CdSi2 (#166) was studied in MACE-MPA-0 (machine-learned potential), where its formation enthalpy equals 0.27 eV per atom.